{"compound": "Ru2ZnSi", "space_group": "Fm-3m", "method": "a learned potential, on slabs that it relaxed and DFT didn't", "weighted surface energy ⟨γ⟩ from the Wulff construction (slabs optimised with an ML potential, not with DFT) [J m⁻²]": 2.43, "percentage area of the dominant form in the equilibrium habit, from slabs optimised with a machine-learned interatomic potential and not DFT [%]": 71, "equilibrium morphology flatness from MLFF-optimised slabs without DFT re-optimisation": 1, "elongation of the Wulff polyhedron based on surface slabs relaxed by a machine-learned force field instead of DFT": 1, "Wulff shape sphericity (MLIP-relaxed slabs, no DFT relaxation)": 0.95}